First-principles data

## the gas-phase dissociative electron attachment e⁻ + Zr(allyl)Cl3 → ZrCl3⁻ + allyl
B2GP-PLYP-D3(BJ)//ωB97X-D3(BJ) results
remark: not checked against measurements; a ground state's spin is unsure; spin-contaminated
thermodynamic threshold energy at 0 K: 1.55 eV

## gas-phase dissociative electron attachment e⁻ + ZnMe(nPr) → Zn(nPr)⁻ + CH3
r2SCAN-D4//ωB97X-D3(BJ) results
remark: not checked against measurements
thermodynamic threshold energy at 0 K: 2.12 eV

## gas-phase dissociative electron attachment e⁻ + InH3(SMe2) → InH2(SMe2) + H⁻
CCSD(T)//ωB97X-D3(BJ) results
remark: not checked against measurements
thermodynamic threshold energy at 0 K: 2.41 eV

## the gas-phase ion-pair formation e⁻ + COF2 → FCO⁺ + F⁻ + e⁻
B2GP-PLYP-D3(BJ)//ωB97X-D3(BJ) results
remark: not checked against measurements
thermodynamic threshold energy at 0 K: 11.09 eV

## electron-impact dissociative attachment of RhOI gas forming RhI and O⁻
CCSD(T)//ωB97X-D3(BJ) results
remark: not checked against measurements; some of this molecule's thresholds have a large triples correction
thermodynamic threshold energy at 0 K: 2.47 eV

## gas-phase ion-pair formation e⁻ + SnCl2(SMe2) → SnCl2⁻ + Me2S⁺ + e⁻
ωB97M-V//ωB97X-D3(BJ) results
remark: not checked against measurements
thermodynamic threshold energy at 0 K: 7.82 eV

## the gas-phase ion-pair formation e⁻ + nBu → C2H5⁻ + C2H4⁺ + e⁻, parent molecule: butyl radical
ωB97M-V//ωB97X-D3(BJ) results
remark: not checked against measurements
thermodynamic threshold energy at 0 K: 11.42 eV

## gas-phase dissociative electron attachment e⁻ + ZnMe(NSi2H6) → Zn(NSi2H6) + CH3⁻
CCSD(T)//ωB97X-D3(BJ) results
remark: not checked against measurements
thermodynamic threshold energy at 0 K: 3.28 eV

## gas-phase dissociative electron attachment e⁻ + GaH2(OMe) → GaH(OMe)⁻ + H
B2GP-PLYP-D3(BJ)//ωB97X-D3(BJ) results
remark: not checked against measurements
thermodynamic threshold energy at 0 K: 1.87 eV

## electron-impact cracking of GeClBr gas to GeBr⁺ + Cl + 2e⁻
r2SCAN-D4//ωB97X-D3(BJ) results
remark: not checked against measurements
thermodynamic threshold energy at 0 K: 11.46 eV

## electron-impact cracking of SiCl(OH) gas to Si(OH)⁺ + Cl + 2e⁻
CCSD(T)//ωB97X-D3(BJ) results
remark: not checked against measurements
thermodynamic threshold energy at 0 K: 11.23 eV

## gas-phase ion-pair formation e⁻ + O2 → O⁺ + O⁻ + e⁻, parent molecule: oxygen
ωB97M-V//ωB97X-D3(BJ) results
remark: not checked against measurements; unsure, as CCSD(T) disagrees
thermodynamic threshold energy at 0 K: 17.53 eV

## H⁻ + Si(OH)₂⁺ ion-pair channel of gas-phase SiH(OH)₂ under electron impact
CCSD(T)//ωB97X-D3(BJ) results
remark: not checked against measurements
thermodynamic threshold energy at 0 K: 10.12 eV

## gas-phase dissociative ionization e⁻ + CrCp → Cr⁺ + Cp + 2 e⁻
B2GP-PLYP-D3(BJ)//ωB97X-D3(BJ) results
remark: not checked against measurements
thermodynamic threshold energy at 0 K: 9.28 eV

## capture of a free electron by vapor-phase W(NH₂)₃ with dissociation to W(NH₂)₂⁻ + NH₂
PBE0-D3(BJ)//ωB97X-D3(BJ) results
remark: not checked against measurements
thermodynamic threshold energy at 0 K: 3.55 eV

## electron-impact cracking of TaCl₄ gas to TaCl₃⁺ + Cl + 2e⁻
PBE0-D3(BJ)//ωB97X-D3(BJ) results
remark: not checked against measurements
thermodynamic threshold energy at 0 K: 11.92 eV